Simulation summary

optB88-vdW//r2SCAN+rVV10 predicts that the reaction MoCl5 → MoCl5* (between the inhibitors) at a full inhibitor layer of 1-hexene (bound by BuCHCH2 → C6H11* + ½ H2; 3.4 per nm²) on bare W(110) (1.48 nm² cell) (remark: not checked against measurements; the inhibitors move aside, over an unknown barrier; the top may be a constrained point on the way into the layer) has a transition-state energy (relative to the separated reactants) of -1.26 eV.

optB88-vdW//r2SCAN+rVV10 predicts that the reaction O-H* + MoCl5 → O-MoCl4* + HCl at a full inhibitor layer of butyltrihydroxysilane (bound by Si(nBu)(OH)3 + H* → SiC4H11O2* + H2O; 2.8 per nm²) on amorphous SiO2 surface bearing 4.1 OH groups per nm² (1.45 nm² supercell) (remark: not checked against measurements; one patch of a glass that a learned potential made; the slab has a lower form) has a transition-state energy (relative to the separated reactants) of 0.43 eV, an activation barrier (from the adsorbed state) of 1.66 eV, a shift of the transition-state energy by the inhibitor (inhibited less uninhibited surface, each at its best site) of 1.05 eV, a reaction energy (from the separated reactants to the adsorbed products) of 0.09 eV and a reaction energy (from the separated reactants to the separated products) of -0.02 eV.

optB88-vdW//r2SCAN+rVV10 gives the reaction [C2H5S]* + HfCp(NMe2)3 → NMe2* + [C2H5S]Hf(C5H5)(NMe2)2 (HfCp(NMe2)3 = (cyclopentadienyl)tris(dimethylamido)hafnium) at a full inhibitor layer of ethanethiol (bound by EtSH → C2H5S* + ½ H2; 6.1 per nm²) on Cu(111) (clean surface) (1.48 nm² supercell) (remark: not checked against measurements; a higher saddle may lie on the way; a surface atom is drawn up, over an unknown barrier; an inhibitor lifts off the surface, over an unknown barrier; an unconfirmed saddle) a transition-state energy (relative to the separated reactants) of 1.54 eV and an activation barrier (from the adsorbed state) of 2.25 eV.

rev-vdW-DF2//r2SCAN+rVV10 gives the reaction HfCl4 → HfCl3* + Cl* at a full inhibitor layer of isopropanol (bound by iPrOH → C3H7O* + ½ H2; 3.8 per nm²) on Ru(0001) (clean surface) (1.57 nm² supercell) (remark: not checked against measurements; the inhibitors move aside, over an unknown barrier; the top may be a constrained point on the way into the layer) a transition-state energy (relative to the separated reactants) of 0.05 eV and a shift of the transition-state energy by the inhibitor (inhibited less uninhibited surface, each at its best site) of 2.38 eV.

rev-vdW-DF2//r2SCAN+rVV10 gives the reaction RuO4 → RuO4* (in which the surface's Si-N bond parts) at a full inhibitor layer of hexafluoroacetylacetone (enol) (bound by Hhfac + NH2* → C5HO2F6* + NH3; 1.7 per nm²), less one molecule per cell, on amorphous Si3N4 with 4.3×10¹⁴ cm⁻² NH2 and 4.3×10¹⁴ cm⁻² NH (1.16 nm² supercell) (remark: not checked against measurements; a structure isn't fully relaxed; from a constrained structure, not a true saddle; its edge-sharing tetrahedra may be unusually reactive; one patch of a glass that a learned potential made; the slab has a lower form) a transition-state energy (relative to the separated reactants) of 2.67 eV, an activation barrier (from the adsorbed state) of 3.31 eV and a shift of the transition-state energy by the inhibitor (inhibited less uninhibited surface, each at its best site) of 2.34 eV.

HSE06-D3(BJ)//r2SCAN+rVV10 predicts that the reaction O-[C2H6ClSi]* + MoO2Cl2 → O-MoOCl2(O[C2H6ClSi])* at a full inhibitor layer of dichlorodimethylsilane (bound by SiMe2Cl2 + H* → SiC2H6Cl* + HCl; 3.6 per nm²), less one molecule per cell, on amorphous Al2O3 with 7.2 OH per nm² (1.11 nm² cell) (remark: not checked against measurements; one patch of a glass that a learned potential made; the slab has a lower form) has a transition-state energy (relative to the separated reactants) of 0.18 eV, an activation barrier (from the adsorbed state) of 1.02 eV and a reaction energy (from the separated reactants to the adsorbed products) of -1.23 eV.

optB88-vdW//r2SCAN+rVV10 gives the reaction MoCl5 → MoCl4* + Cl* at a full inhibitor layer of butylphosphonic acid (bound by BuPO3H2 → PC4H10O3* + ½ H2; 5.9 per nm²) on Mo(110) (clean surface) (1.54 nm² supercell) (remark: not checked against measurements; from a constrained structure, not a true saddle) a transition-state energy (relative to the separated reactants) of 6.61 eV.